(20-1)-oriented Cr₂NiSe₄ surface (C2/m), top layer Se, then Cr by r²SCAN -> tensile surface stress τ averaged over in-plane directions 1.1 N/m
(110)-oriented CoMg₁₃ surface (C2/m), top layer Mg, then Mg, Mg and 2 Mg by r²SCAN -> tensile surface stress τ averaged over in-plane directions 0.9 N/m
(010)-oriented Al₃Cu₂FeZr₂Hf surface (Amm2), top layer Zr, then Cu by r²SCAN -> tensile surface stress τ averaged over in-plane directions 1.3 N/m
β-MgPd3 (Pm-3m), (111) surface, ending in MgPd3 over MgPd3 by r²SCAN -> tensile surface stress τ averaged over in-plane directions 1.7 N/m
K6ZnBi5 (Pmmn), (011) surface, ending in KBi over K by r2SCAN+rVV10 -> tensile surface stress τ averaged over in-plane directions 0.1 N/m
(001)-oriented ZnY₂O₄ surface (C2/m), top layer O, then Y by r²SCAN -> tensile surface stress τ averaged over in-plane directions 1.0 N/m
(101)-oriented Pd₂BaP₄ surface (I4/mmm), top layer a half layer of Ba, then Pd by r²SCAN -> tensile surface stress τ averaged over in-plane directions 0.3 N/m
(101)-oriented Cd₂Mg₂Te₃Se surface (C2), top layer Cd2Mg2Te3Se, then Cd2Mg2Te3Se by r2SCAN+rVV10 -> tensile surface stress τ averaged over in-plane directions 0.2 N/m
(0001)-oriented In₂Li₃ surface (R-3m), top layer a half layer of Li, then Li and In by r²SCAN -> tensile surface stress τ averaged over in-plane directions 0.4 N/m
(001)-oriented Cd₃Tm surface (Cmcm), top layer Cd3Tm, then Cd3Tm by r²SCAN -> tensile surface stress τ averaged over in-plane directions 2.0 N/m
(010)-oriented MAB phase AlMn₂B₂ surface, top layer a half layer of Al, then Mn by r²SCAN -> tensile surface stress τ averaged over in-plane directions 1.0 N/m
(100)-oriented MgCaBa₄ surface (P4/mmm), top layer a half layer of Ba₂Mg, then Ba₂Ca by r²SCAN -> tensile surface stress τ averaged over in-plane directions 0.1 N/m
(10-10)-oriented IrSc₆Sb₂ surface (P-62m), top layer Sc, then Sb by r²SCAN -> tensile surface stress τ averaged over in-plane directions -0.2 N/m
YB (Pnma), (100) surface, ending in Y over Y and 2 B by r²SCAN -> tensile surface stress τ averaged over in-plane directions 0.4 N/m
(101)-oriented Fe₂As surface (P4/nmm), top layer Fe, then Fe and As by r²SCAN -> tensile surface stress τ averaged over in-plane directions -2.2 N/m
(0001)-oriented Be surface (P6₃/mmc), top layer Be, then Be by r²SCAN -> tensile surface stress τ averaged over in-plane directions 3.5 N/m
(001)-oriented In₄Sr₄Ba₅ surface (I4/m), top layer In4Sr4Ba5, then In4Sr4Ba5 by r²SCAN -> tensile surface stress τ averaged over in-plane directions 0.3 N/m
(10-1)-oriented AuBaSbTe₃ surface (P2₁/m), top layer Ba, then Te by r2SCAN+rVV10 -> tensile surface stress τ averaged over in-plane directions -0.2 N/m
Co4Ni3 (Immm), (001) surface, ending in half a plane of Ni over Co, Ni, Co and Co by r²SCAN -> tensile surface stress τ averaged over in-plane directions 1.5 N/m
(111)-oriented L12 InAg₃ surface, top layer InAg3, then InAg3 by r²SCAN -> tensile surface stress τ averaged over in-plane directions 2.0 N/m
(100)-oriented L21 AlNi₂Sc surface, top layer a half layer of Ni, then ScAl by r²SCAN -> tensile surface stress τ averaged over in-plane directions 1.4 N/m
(211)-oriented PdCuOSe surface (P4/nmm), top layer a half layer of Cu, then PdO by r²SCAN -> tensile surface stress τ averaged over in-plane directions 1.0 N/m
(10-10)-oriented Ti₆O₂N surface (P-31m), top layer Ti₂O, then Ti₂N by r²SCAN -> tensile surface stress τ averaged over in-plane directions 0.5 N/m
(10-11)-oriented InAgSe₂ surface (R-3m), top layer a half layer of Ag, then Se by r²SCAN -> tensile surface stress τ averaged over in-plane directions -0.3 N/m